DFT results

At the HISS level, Cu₅Ni₂Co₃ [P3m1, #156] (remark: doubtful: the cell isn't fully relaxed) shows a density of states within about 0.4 eV of the Fermi level of 0.273 states/eV per atom, a spin polarisation near the Fermi level of -18.54 % and a largest spin moment on one atom of 2.142 μB. According to LDA, CuNpPO [P4/nmm, #129] has a density of states within about 0.4 eV of the Fermi level of 1.237 states/eV per atom, a spin polarisation near the Fermi level of 93.04 % and a largest spin moment on one atom of 2.621 μB.